Computed values

Q: What does r2SCAN give for neutral antisite Al on the Ga sublattice (Al_Ga) in ordered PdGa0.25Al0.75 (R3) (periodic cell with 32 atoms)?
A: The average outward relaxation of the first-neighbor shell around the defect is -0.011 Å and the maximum host-atom displacement is 0.015 Å.

Task: estimate the HSE12 result for a sheet of Nb2Mo2O11 (R-3m) (2 layers).
Answer: calculated lowest direct bandgap 4.111 eV and harmonic average of the effective mass of holes over crystal directions 1.391 m₀

Q: What does HSE06 give for WMo2Ga (P42/mmc)?
A: The Debye temperature from elastic constants is 452.6 K.

Task: estimate the PBEsol result for Ca2MnSnSe4 (P2/m).
Answer: largest local spin magnetic moment μ_spin 4.459 Bohr magnetons

Q: What does HSE06 give for Au6In2Sn (C2/m) (remark: doubtful: it includes the strain energy of another functional's geometry)?
A: The ΔHf is -0.12 eV/atom.

Q: What does v2-sregTM give for a Pt dopant on an Ir site (Pt_Ir) (next to 6 Al, 2 Ir and 3 Ta) in TaIrAl (P-62m) (1 of 9 replaced)?
A: The mean density of states in a window of roughly ±0.4 eV centred on EF is 0.442 states/eV per atom.

Q: What does r2SCAN give for a neutral La vacancy defect (Vac_La) in ordered LaCuGe0.5Sn0.5 (P-6m2) (periodic cell with 24 atoms) (remark: doubtful)?
A: The mean density of states in a window of roughly ±0.4 eV centred on EF is 0.546 states/eV per atom.

Task: estimate the r2SCAN result for a Co dopant on a Rh site (Co_Rh) in KRhO2 (R-3m) (1 of 7 replaced).
Answer: calculated largest energy gap near the Fermi level 1.569 eV and calculated energy gap between occupied and unoccupied states 1.569 eV

Q: What does EAM (force field) give for the (111) surface plane of L12 AgCu3 (film thickness 8.6 Å)?
A: The E_surf is 1.06 J/m².

Task: estimate the r2SCAN result for the (010) surface plane of Ti3Se (Cmcm) (film thickness 14.1 Å).
Answer: mean density of states in a window of roughly ±0.2 eV centred on EF 0.990 states/eV per atom

Task: estimate the OFR2 result for Se substituting for Mo in MoAs2 (C2/m) (1 in 12).
Answer: mean density of states in a window of roughly ±0.4 eV centred on EF 0.414 states/eV per atom

Task: estimate the LDA result for the (001) surface plane of ZrGe3 (Cmcm) (film thickness 5.7 Å).
Answer: WF 4.49 eV

Q: What does HSE06 give for a N dopant on a P site (N_P) (site 5 of 6) in ordered Ta0.25Nb0.75As0.25P0.75 (Cm) (1 of 12 replaced) (remark: doubtful: it includes the strain energy of another functional's geometry)?
A: The substitutional energy is 1.85 eV.

Task: estimate the SCAN+rVV10 result for a Ga dopant on a Hg site (Ga_Hg) (site 3 of 4) in CdHg2Te3 (Pm) (1 of 8 replaced) (remark: doubtful: it includes the strain energy of another functional's geometry).
Answer: substitutional energy 0.20 eV

Task: estimate the r2SCAN result for the (11-20) surface plane of Ag4CuIn3 (P3m1) (film thickness 7.7 Å).
Answer: E_surf 0.55 J/m²

Q: What does HSE06 give for the (010) surface plane of Ag2MnCr2S6 (C2/m) (film thickness 5.1 Å)?
A: The largest local spin magnetic moment μ_spin is 3.640 Bohr magnetons.

Task: estimate the LDA result for NbMo3SSe7 (P3m1).
Answer: mean density of states in a window of roughly ±0.4 eV centred on EF 0.224 states/eV per atom

Q: What does r2SCAN give for Ti5TaAl6 (Cmmm)?
A: The mean density of states in a window of roughly ±0.4 eV centred on EF is 0.708 states/eV per atom.

Q: What does vdW-DF2 give for Ca2ZrPbO6 (R3)?
A: The elastic stiffness c44 is 52.55 GPa, the Voigt-Reuss-Hill Poisson ratio ν_VRH is 0.291, the polycrystalline longitudinal sound velocity is 5.835 km s⁻¹, the transverse acoustic velocity vT in polycrystalline form is 3.168 km s⁻¹ and the Debye temperature from elastic constants is 428.6 K.

Q: What does HISS give for Sr2CaZn9 (C2/m)?
A: The mean density of states in a window of roughly ±0.4 eV centred on EF is 0.379 states/eV per atom.

Q: What does HSE06 give for a Be dopant on a Zn site (Be_Zn) in Zn2SiO4 (I-42d) (1 of 8 replaced)?
A: The calculated largest energy gap near the Fermi level is 4.794 eV and the calculated energy gap between occupied and unoccupied states is 4.794 eV.
When undoped Zn2SiO4 (willemite, R-3) is measured, the band gap is 5.4 eV.

Q: What does r2SCAN give for MgY2AlN (P4/mmm)?
A: The unit cell dimension a is 4.799 Å and the lattice parameter c is 4.292 Å.

Q: What does HISS give for the (110) surface plane of Ta8Co (I4/mmm) (film thickness 20.3 Å)?
A: The mean density of states in a window of roughly ±0.2 eV centred on EF is 0.681 states/eV per atom.

Task: estimate the MVS result for the (101) surface plane of V8Mo (I4/mmm) (film thickness 11.3 Å).
Answer: WF 3.94 eV

Task: estimate the MS-B86bl result for Ta2W3CrN6 (C2/m).
Answer: mean density of states in a window of roughly ±0.4 eV centred on EF 0.385 states/eV per atom

Q: What does rVV10 give for a neutral Au vacancy defect (Vac_Au) in AuHS (Aem2) (48-atom cell, μi = μi(pure element)) (remark: doubtful)?
A: The formation energy is 0.92 eV.

Task: estimate the PBEsol+DMFT result for HCoOCl (P63mc).
Answer: maximum long-time d-shell magnetic moment in the paramagnetic phase 2.892 Bohr magnetons and largest instantaneous d-shell moment m_inst 2.910 Bohr magnetons

Task: estimate the HSEsol result for the (100) surface plane of Mn5Al (Cmmm) (film thickness 3.9 Å) (remark: doubtful).
Answer: WF 4.44 eV

Task: estimate the r2SCAN+SOC result for Pt2PdSi4 (R-3m).
Answer: mean density of states in a window of roughly ±0.4 eV centred on EF 0.291 states/eV per atom

Q: What does BLYP give for the (110) surface plane of NiVO4 (C2/c) (film thickness 9.0 Å)?
A: The electron affinity (EA) is 7.03 eV.

Task: estimate the rMS-RPBEl result for MoVSe3Te (P3m1).
Answer: mean density of states in a window of roughly ±0.4 eV centred on EF 0.308 states/eV per atom, spin polarisation in the vicinity of the Fermi level -9.69 % and largest local spin magnetic moment μ_spin 1.115 Bohr magnetons

Q: What does PBEsol give for the (100) surface plane of Y2Ni2Ga (Immm) (film thickness 8.3 Å)?
A: The WF is 3.61 eV.